DFT results

When Hf4SiGe3 in Pm-3m is calculated with MS2 (remark: doubtful: it includes the strain energy of another functional's geometry), the formation energy referenced to the Fm-3m phases of HfSi and HfGe is 0.157 meV/atom.